First-principles data

With r2SCAN, we obtain for Zn16NS15 (I-43m) (no spin) a mass per unit volume of 4.22 g/cm^3, an energy of cohesion of 3.14 eV/atom and a density of states at the Fermi level of 0.214 per eV per atom.

With r²SCAN+rVV10, we obtain for C1 Pb1 Ti3 (Pm-3m, No. 221) (spin-unpolarized) a mean atomic volume of 15.3 Å³/atom.

With r²SCAN+rVV10, we obtain for a B3 Os2(10-12) slab (P63/mmc, No. 194) an E_vac − E_F of 5.23 eV.

Calculations on Mg26 Mn1 O27 (Fm-3m, No. 225) with r2SCAN (remark: the magnetic order is undecided) yield a maximum local magnetic moment of 4.16 μB and a volume magnetization μ_0M of 0.12 T.

Calculations on Br1 La1 Si1 (P-3m1, No. 164) with r²SCAN+rVV10 yield a net spin moment of 0.00 Bohr magnetons per atom.

Calculations on Cu26 Rh1 (Fm-3m, No. 225) with r2SCAN yield a mass per unit volume of 9.35 g/cm^3, a formation energy ΔE_cp relative to the most competing phases of -2 meV/atom, an energy of cohesion of 3.95 eV/atom and a density of states at the Fermi level of 0.23 per eV per atom.

With r2SCAN, we obtain for YMg2Si2 (P4/mmm) a net spin moment of 0.00 Bohr magnetons per atom.

With r2SCAN, we obtain for As26 Ga27 S1 (F-43m, No. 216) a net spin moment of 0.00 Bohr magnetons per atom.